Simulation summary

hexagonal WSi2 [#180], manganese dopant on a tungsten site, 1 of 9 replaced | PET-OMat-S (machine-learned potential) | substitutional energy: 0.12 eV
Pt2Si [P31m], Ag substituting for Pt (11-fold site), 1 in 18 | r2SCAN meta-GGA (remark: doubtful: it includes the strain energy of another functional's geometry) | substitutional energy: 0.40 eV